First-principles data

With r²SCAN+rVV10, we obtain for Hf(NEtMe)4 adsorbed on Ru(0001), with a full layer of H in fcc hollows (undissociated, 0.63 molecules/nm²) (remark: at best metastable, as a reacted form is lower in r2SCAN+rVV10) an adsorbate net charge from Bader analysis of 0.14 e and a work function change upon adsorption of -0.69 eV.
With rev-vdW-DF2, we obtain for MoF6 adsorbed on C2H5-precovered Mo(110) with 3.6 C2H5 per nm² (simulation cell of 1.12 nm² in the surface plane) (remark: the layer rearranges into a higher form than its reference, and a lower one may exist) a q_ads (Bader) of -2.15 e, an adsorption-induced work function change of 1.24 eV and a wavenumber of the stiffest harmonic adsorbate mode of 576 cm⁻¹.